First-principles data

- hydroxylated (101) surface of α-cristobalite SiO2, 4.9 OH nm⁻², all single silanols, reaction O-SiH2(NHtBu)* + H2O + H2O → O-SiH2(OH)* + tBuNH2 + H2O (co-reactant's ligand exchange; following O-H* + SiH2(NHtBu)2 → O-SiH2(NHtBu)* + tBuNH2; the grafted Si is bonded to one O of the surface), surface supercell of 1.63 nm²: r2SCAN+rVV10 (remark: this method missed its lab check on barriers; a higher saddle may lie on the way; a lower path may exist) activation barrier (from the adsorbed state) 0.83 eV, transition-state energy (relative to the separated reactants) -0.43 eV, reverse barrier (from the adsorbed products) 0.94 eV, overall barrier (largest rise from any state to a later one, desorption included) 1.24 eV
- otherwise H-covered Si(001)-2×1 under −3.0% in-plane strain, reaction Cl* + H* → HCl(g) (recombinative desorption; both atoms leave one Si atom) with both atoms from the first of two neighbouring top atoms that aren't dimerised (SiH-Cl and SiH-H), surface supercell of 2.22 nm²: r2SCAN+rVV10 (remark: this method missed its lab check on barriers) activation barrier 2.58 eV, reverse barrier (from the adsorbed products) 0.52 eV